DFT results

At the PBEsol, for the best-conducting or the mean polarisation level, SrIn3 (Pm-3m) (wavelength: 532, thickness: 10) shows a first plasmon energy Ep (best-conducting or mean polarisation) of 11.12 eV.
At the DFT (PBEsol) level, Zr5Si3S (P63/mcm) shows a magnetic moment of 0.00 μB per atom.
At the r2SCAN meta-GGA level, the Li-Sc-Al compound Li4ScAl (P4/nmm) shows a volume per atom of 17.9 Å³/atom.
At the r2SCAN meta-GGA level, Mg2Ir5CuB2 (magnesium iridium copper boride) (P4/mbm) shows a magnetic moment of 0.00 μB per atom.